Simulation summary

| compound | symmetry | method | result |
|---|---|---|---|
| C₂H₅AgN₂O₅ | P2₁/c | r2SCAN+rVV10 shifted to the HSE06 gap | zero-frequency electronic refractive index 1.73; clamped-ion dielectric permittivity ε(∞) 2.99; n at 589 nm 1.76; birefringence in the long-wavelength limit 0.146; birefringence at 589 nm 0.156; Abbe value 37 |
| ZrB₁₂ | Fm-3m | r2SCAN meta-GGA | density of states at the Fermi level 0.095 per eV per atom |
| Y₃Cu₆Sn₅ | Immm | r2SCAN meta-GGA | real part of the dielectric function at 633 nm 0.25; imaginary relative permittivity (2nk) at 633 nm 21 |
| HfZr₂TiN | P4/mmm | r2SCAN meta-GGA | mean Bader effective charge QB of Hf -0.48 e; mean Bader effective charge QB of Zr 0.83 e; mean Bader effective charge QB of Ti 0.82 e; mean Bader effective charge QB of N -1.99 e |
| Li₅AlO₄ | Pmmn | r2SCAN meta-GGA | effective hole mass parallel to b 3.2 m_e; effective mass of holes in the a direction 4.5 m_e; hole effective mass along [001] 25 m_e |
| C₁₁H₁₀N₄O₃S₂ | P-1 | r2SCAN with spin–orbit coupling | bandgap (r2SCAN, SOC included) 2.69 eV |
| LaNi₂AsP | P4/nmm | r2SCAN meta-GGA | modulus of rigidity 67.6 GPa; modulus of elasticity 173 GPa; lateral contraction ratio ν 0.28; D_calc 7.44 g/cc; bulk modulus 133 GPa; AU 0.29 |
| Na₃BiCd₂O₆ | C2/m | r2SCAN meta-GGA | conduction-band effective mass 0.35 m_e |